{"compound": "4H-silicon carbide", "system": "Ge atom occupying a C lattice site, 4H phase, neutral defect on the C h site", "method": "r2SCAN", "off-centre shift of germanium relative to the lattice site [Å]": 0.00}